DFT results

We ran DFT (PBEsol) on ordered Mg0.25Hg0.25Zn0.25Cd0.25S (Cm) and found that its volume per atom is 22.9 Å³/atom.

When CsK2I2Br (Cmmm) is calculated with DFT (PBEsol), the volume per atom is 45.9 Å³/atom.

When NaSr2Pb2B3N6 (Fmmm) is calculated with PET-OMAD-S (machine-learned potential), the volume per atom is 15.0 Å³/atom.

When ordered MgPd5Al1.5Ga0.5 (Amm2) is calculated with r2SCAN meta-GGA, the volume per atom is 14.8 Å³/atom.